1. Mg₃MoN₄ in No. 31, hole-type charge carriers: r2SCAN + spin-orbit coupling S (600 K, doping 1e+18 cm⁻³) 804 uV/K, S (600 K, doping 1e+19 cm⁻³) 606 uV/K, S (600 K, doping 1e+20 cm⁻³) 409 uV/K, S (600 K, doping 1e+21 cm⁻³) 219 uV/K